VAlSe3 (R32) by GGA-PBEsol => E_form -0.70 eV atom⁻¹
SeS₂ (C2), P1 order with 33% unlike pairs by r2SCAN+rVV10+SOC (remark: doubtful: it includes the strain energy of another functional's geometry) => E_form -0.03 eV atom⁻¹
CoZr₃Ni₂Si₃ (P3m1) by GGA-PBEsol (remark: doubtful: it includes the strain energy of another functional's geometry) => E_form -0.49 eV atom⁻¹
Mg2SmNd (Fm-3m) by r²SCAN => E_form -0.03 eV atom⁻¹
RhCo (R-3m) by GGA-PBE => E_form 0.07 eV atom⁻¹
HfTiW2Si4 (Pm) by GGA-PBEsol => E_form -0.46 eV atom⁻¹
Ge₃C (P6₃mc) by PBE+D2 (remark: doubtful: it includes the strain energy of another functional's geometry) => E_form 0.52 eV atom⁻¹
H₄NiO₂BrCl (Cm) by GGA-PBE => E_form -0.83 eV atom⁻¹